At the r2SCAN level, 2D NbOBr<sub>2</sub> (monolayer, NbOI<sub>2</sub> prototype) (at -2% strain along the metal-oxygen chain axis with the other axis held, relaxed from a polar start) (remark: not checked against measurements; it has no polar well) shows a lattice constant along the metal-oxygen chain axis of 3.808 Å, a lattice constant along the halogen-bridged axis of 7.033 Å, a geometric thickness (between the outermost planes of atomic centers) of 4.21 angstrom, a metal dimerization (long minus short metal-metal distance across the halogen bridges) of 1.016 Å, a 2D stress along the metal-oxygen chain axis (positive if tensile) of -2.48 N/m and a 2D stress along the halogen-bridged axis (positive if tensile) of -0.10 N/m.